According to r2SCAN+rVV10//rev-vdW-DF2, Mo(CH3NCH2)(N(CH3)2) adsorbed on Si-terminated Mo3Si(110) precovered with 14.8 Si per nm² (1.35 nm² cell) (remark: the same calculation in rev-vdW-DF2 missed its lab check on clean surfaces; the surface itself rearranges; the layer has a lower arrangement that the search missed) has a formation energy (against Mo(s), CH4(g), NH3(g) and H2(g)) of 3.32 eV and a change in adsorption energy from the clean surface (positive if weaker) of 0.24 eV.